C15H13MnNO5 in P-1, #2 / r2SCAN+rVV10 / electrons per atom (filled shells, N 2p): 2.1 / band centre from the valence band top (filled shells, N 2p): -8.27 eV / electrons per atom (filled shells, H 1s): 0.6 / band centre from the valence band top (filled shells, H 1s): -6.90 eV / electrons per atom (filled shells, Mn 3d): 5.2 / band centre from the valence band top (filled shells, Mn 3d): -1.92 eV
Gd3Si2S8Br in C2/c, #15 / r²SCAN / electrons per atom (filled shells, Gd 5d): 1.7 / electrons per atom (filled shells, Gd 4f): 7.1 / band centre from the valence band top (filled shells, Gd 4f): -4.60 eV / electrons per atom (filled shells, Si 3p): 2.2 / electrons per atom (filled shells, S 3p): 4.7 / band centre from the valence band top (filled shells, S 3p): -2.23 eV
In4Rh2LaBa in Amm2, #38 / r²SCAN / electrons per atom (filled shells, Ba 5p): 5.9 / band centre from the Fermi level (filled shells, Ba 5p): -13.53 eV / electrons per atom (filled shells, La 5d): 2.1 / band centre from the Fermi level (filled shells, La 5d): -2.63 eV / electrons per atom (filled shells, La 4f): 0.2 / band centre from the Fermi level (filled shells, La 4f): -1.74 eV
C4H9CdCl3N2O in P2_1/c, #14 / r2SCAN+rVV10 / electrons per atom (filled shells, C 2p): 2.7 / band centre from the valence band top (filled shells, C 2p): -4.87 eV / electrons per atom (filled shells, O 2p): 5.0 / band centre from the valence band top (filled shells, O 2p): -4.69 eV / electrons per atom (filled shells, Cl 3p): 5.7 / band centre from the valence band top (filled shells, Cl 3p): -1.31 eV
BaMg2PdGa in P4/mmm / r²SCAN / electrons per atom (filled shells, Ga 4p): 2.9 / band centre from the Fermi level (filled shells, Ga 4p): -2.07 eV
C10H16BrN2O2S4Sb in P-1, #2 / r2SCAN+rVV10 / electrons per atom (filled shells, S 3p): 4.2 / band centre from the valence band top (filled shells, S 3p): -2.19 eV / electrons per atom (filled shells, Br 4p): 5.6 / band centre from the valence band top (filled shells, Br 4p): -0.95 eV
YPm2Tl3Se6 in C2/m, #12 / r2SCAN+rVV10 / electrons per atom (filled shells, Tl 6s): 1.9 / band centre from the valence band top (filled shells, Tl 6s): -4.90 eV / electrons per atom (filled shells, Tl 6p): 0.9 / electrons per atom (filled shells, Pm 5d): 1.8 / electrons per atom (filled shells, Y 4d): 1.8 / electrons per atom (filled shells, Se 4p): 4.6
C13H18O3 in P2_1, #4 / r2SCAN+rVV10 / electrons per atom (filled shells, C 2p): 2.8 / band centre from the valence band top (filled shells, C 2p): -4.37 eV / electrons per atom (filled shells, H 1s): 0.7 / band centre from the valence band top (filled shells, H 1s): -4.97 eV / electrons per atom (filled shells, O 2p): 4.5 / band centre from the valence band top (filled shells, O 2p): -3.39 eV
BiY6Se4 in Cmcm, #63 / r2SCAN+rVV10 / electrons per atom (filled shells, Y 4d): 2.2 / electrons per atom (filled shells, Bi 6s): 1.6 / band centre from the Fermi level (filled shells, Bi 6s): -11.51 eV / electrons per atom (filled shells, Bi 6p): 3.7 / band centre from the Fermi level (filled shells, Bi 6p): -3.11 eV / electrons per atom (filled shells, Se 4p): 4.6
VBaOF4 in Fdd2, #43 / r2SCAN+U / electrons per atom (filled shells, Ba 5p): 5.9 / band centre from the valence band top (filled shells, Ba 5p): -11.38 eV / electrons per atom (filled shells, V 3d): 2.9 / band centre from the valence band top (filled shells, V 3d): -3.44 eV / electrons per atom (filled shells, O 2p): 4.7 / band centre from the valence band top (filled shells, O 2p): -3.27 eV
LaYIrGe2 in C2/m / r²SCAN / electrons per atom (filled shells, Ir 5d): 8.1 / band centre from the Fermi level (filled shells, Ir 5d): -2.59 eV / electrons per atom (filled shells, Ge 4s): 1.4 / band centre from the Fermi level (filled shells, Ge 4s): -8.73 eV / electrons per atom (filled shells, Ge 4p): 3.0 / band centre from the Fermi level (filled shells, Ge 4p): -2.71 eV
C22H34MnN6O12 in P-1 / r2SCAN+rVV10 / electrons per atom (filled shells, C 2p): 2.5 / band centre from the valence band top (filled shells, C 2p): -6.82 eV / electrons per atom (filled shells, O 2p): 4.9 / band centre from the valence band top (filled shells, O 2p): -5.53 eV
MnFe2PtN in P4/mmm / r²SCAN / electrons per atom (filled shells, N 2p): 4.4 / band centre from the Fermi level (filled shells, N 2p): -6.40 eV
AgFeY3 in P2_1/m, #11 / r²SCAN / electrons per atom (filled shells, Y 4d): 2.1 / band centre from the Fermi level (filled shells, Y 4d): -1.41 eV / electrons per atom (filled shells, Fe 3d): 6.8 / band centre from the Fermi level (filled shells, Fe 3d): -2.37 eV / electrons per atom (filled shells, Ag 4d): 9.7 / band centre from the Fermi level (filled shells, Ag 4d): -5.32 eV
ScRuCuGa in F-43m / r²SCAN / electrons per atom (filled shells, Ga 4s): 1.2 / band centre from the Fermi level (filled shells, Ga 4s): -7.32 eV / electrons per atom (filled shells, Ga 4p): 2.5 / band centre from the Fermi level (filled shells, Ga 4p): -3.42 eV
UBrF2 in Cmcm, #63 / r2SCAN+U / electrons per atom (filled shells, F 2p): 5.5 / band centre from the valence band top (filled shells, F 2p): -6.62 eV
PdEuSi in P2_13, #198 / r²SCAN / electrons per atom (filled shells, Eu 5d): 1.5 / band centre from the Fermi level (filled shells, Eu 5d): -2.64 eV / electrons per atom (filled shells, Eu 4f): 6.8 / band centre from the Fermi level (filled shells, Eu 4f): -0.28 eV / electrons per atom (filled shells, Pd 4d): 9.2 / band centre from the Fermi level (filled shells, Pd 4d): -3.87 eV
Nb4C3N in P2/c, #13 / r²SCAN / electrons per atom (filled shells, Nb 4d): 3.5 / band centre from the Fermi level (filled shells, Nb 4d): -4.25 eV / electrons per atom (filled shells, C 2p): 3.2 / band centre from the Fermi level (filled shells, C 2p): -4.76 eV / electrons per atom (filled shells, N 2p): 4.2 / band centre from the Fermi level (filled shells, N 2p): -5.10 eV
ScAuSi in Pnma / r²SCAN / electrons per atom (filled shells, Sc 3d): 1.9 / band centre from the Fermi level (filled shells, Sc 3d): -2.38 eV / electrons per atom (filled shells, Au 5d): 9.5 / band centre from the Fermi level (filled shells, Au 5d): -5.91 eV / electrons per atom (filled shells, Si 3p): 3.4 / band centre from the Fermi level (filled shells, Si 3p): -3.57 eV
Nb7BaO9 in P4/mmm, #123 / r²SCAN / electrons per atom (filled shells, Ba 5p): 5.9 / band centre from the Fermi level (filled shells, Ba 5p): -13.65 eV / electrons per atom (filled shells, Nb 4d): 3.5 / band centre from the Fermi level (filled shells, Nb 4d): -3.60 eV / electrons per atom (filled shells, O 2p): 4.9 / band centre from the Fermi level (filled shells, O 2p): -6.22 eV
Zn2Cu2La3P4 in P-3m1, #164 / r²SCAN / electrons per atom (filled shells, La 5d): 2.3 / band centre from the Fermi level (filled shells, La 5d): -2.68 eV / electrons per atom (filled shells, La 4f): 0.2 / band centre from the Fermi level (filled shells, La 4f): -2.52 eV / electrons per atom (filled shells, Cu 3d): 9.7 / band centre from the Fermi level (filled shells, Cu 3d): -3.72 eV
C10H8Cl4N2Re in Pc, #7 / r2SCAN+rVV10 / electrons per atom (filled shells, N 2p): 3.4 / band centre from the valence band top (filled shells, N 2p): -5.69 eV / electrons per atom (filled shells, H 1s): 0.6 / band centre from the valence band top (filled shells, H 1s): -6.16 eV / electrons per atom (filled shells, Re 5d): 4.9 / band centre from the valence band top (filled shells, Re 5d): -2.91 eV
RuLa4SeS2 in P2/m, #10 / r2SCAN+rVV10 / electrons per atom (filled shells, La 5d): 2.0 / band centre from the Fermi level (filled shells, La 5d): -2.94 eV / electrons per atom (filled shells, La 4f): 0.2 / band centre from the Fermi level (filled shells, La 4f): -2.24 eV / electrons per atom (filled shells, Ru 4d): 7.4 / band centre from the Fermi level (filled shells, Ru 4d): -1.91 eV
Fe2Ra2RbF9 in P1, #1 / r2SCAN+U / electrons per atom (filled shells, Rb 4p): 6.0 / band centre from the valence band top (filled shells, Rb 4p): -10.33 eV / electrons per atom (filled shells, Fe 3d): 6.2 / band centre from the valence band top (filled shells, Fe 3d): -3.35 eV / electrons per atom (filled shells, F 2p): 5.8 / band centre from the valence band top (filled shells, F 2p): -4.79 eV